DFT results

monoclinic ZrO2 [P21/c], N on O's site next to Sc on Zr's site, charge -1, spin 1/2, on the O site with 4 Zr at a mean 2.21 Å, about C1 symmetry, nucleus: Zr with 6 O at 2.09 to 2.25 Å and 1 N at 2.21 Å, 2.21 Å from the atom with the most spin | DD-PBE0 on HSE06 geometries (remark: this charge is never the stable one; the isotropic part lacks core polarization) | ⁹¹Zr anisotropic hyperfine coupling constant b (A∥ = a + 2b) 0.67 MHz